CrCuO2 [Cmcm] | GGA-PBEsol | lattice constant a: 2.958 Å | lattice constant b: 4.923 Å | lattice constant c: 11.49 Å | density: 5.856 g/cm³ | mean distance to the nearest neighbour: 1.868 Å | shortest distance from O to its first shell of neighbours: 1.835 Å
ZnAgAu2 [P4/mmm], at 9 GPa | HSE06 (remark: without LO-TO splitting) | highest zone-center phonon: 192 cm⁻¹